selenium-doped 2H-MoTe<sub>2</sub> (P63/mmc) at a doping concentration of 1.6×10²¹ cm⁻³ (6.25% of Te sites), bulk vdW solid, neutral dopant array, undoped-host lattice parameters from r2SCAN+rVV10, site point group 3m
functional: r2SCAN+rVV10
remark: not checked against measurements
mean nearest-neighbor distance of Se: 2.554 Å
displacement of Se from the lattice site: 0.19 Å
mean nearest-neighbor distance of the replaced atom in the undoped host: 2.722 Å